Simulation summary

Compound	Symmetry	Theory	Result
CrSc3Mg2S8	R-3m, rhombohedral	r²SCAN	Pugh ratio (K/G) 2.61; longitudinal wave speed cL 6.48 km s⁻¹; speed of sound (transverse waves) 3.26 km s⁻¹; mean acoustic wave velocity 3.66 km s⁻¹; Debye temperature (ΘD) 395 K; theoretical minimum κL 0.95 W/(m·K)
RhRaLiF6	P312, trigonal	r²SCAN	r2SCAN gap without SOC 2.69 eV
Al2Au13	P-1, triclinic	r²SCAN	average partial charge on gold by Bader partitioning -0.31 e; average partial charge on aluminum by Bader partitioning 2.02 e
RbLiAgBr3	P21/m	r²SCAN+rVV10	average Bader volume per Rb atom 27.8 Å³; average Bader volume per Li atom 3.8 Å³; average Bader volume per Ag atom 20.6 Å³; average Bader volume per Br atom 38.2 Å³
Sr2InGa	P21/m	r²SCAN	average partial charge on strontium by Bader partitioning 1.31 e; average partial charge on indium by Bader partitioning -1.28 e; average partial charge on gallium by Bader partitioning -1.33 e
Cu2F5	P-1	HSE	computed energy gap 0.6 eV
CaSr2S3	Immm, orthorhombic	r²SCAN+rVV10	modulus of rigidity (G) 38.1 GPa; Young's modulus 93.4 GPa; ν 0.23; density 3.34 g/cm3; bulk modulus B 56.8 GPa; universal elastic anisotropy (AU) 0.48
ScAgAu2Al2	P-3m1	r²SCAN	imaginary part of the dielectric constant due to interband transitions at 3 eV 11; imaginary part of the dielectric constant due to interband transitions at 5 eV 5.8
C5H5N3O	P21/c, monoclinic	r²SCAN+rVV10	formation energy from the elements -0.2 eV atom⁻¹
Sn5Rh3Y2	Cmc21, orthorhombic	r²SCAN	number of electrons in occupied 5p states per Sn atom 2.6; centroid of the occupied Sn 5p PDOS (EF = 0) -3.14 eV
Sr2Pd6Ge	Fm-3m	r²SCAN	wavelength of the dip in reflectivity 390 nm; dip reflectance 39 %
Sn4Sc4La5	I4/m, tetragonal	r²SCAN	volume per atom 31 A^3/atom
Sn2Ag2Sc2La	R-3m, rhombohedral	r²SCAN	La 5d PDOS at EF (states/eV/La atom) 1.05; La 4f PDOS at EF (states/eV/La atom) 0.057; Sc 3d PDOS at EF (states/eV/Sc atom) 1.11; Ag 4d PDOS at EF (states/eV/Ag atom) 0.058; Sn 5s PDOS at EF (states/eV/Sn atom) 0.010; Sn 5p PDOS at EF (states/eV/Sn atom) 0.12
Au7GeBi2	P-4m2, tetragonal	r²SCAN	average Bader volume per Au atom 20.8 Å³; average Bader volume per Ge atom 16.4 Å³; average Bader volume per Bi atom 24.1 Å³
TcO3	Pm-3m	r²SCAN	minimum technetium–oxygen bond distance d_min 1.87 angstrom
Al10Si2O19	Cmc21	r²SCAN	electron DOS mass mde 0.52 m0; NC (300 K) 9.5e+18 cm⁻³; energy separation between the two lowest conduction bands 0.78 eV; effective hole mass 8.5 m0; valence band DOS mass 8.1 m0; hole effective density of states (Nv) at room temperature 5.8e+20 cm⁻³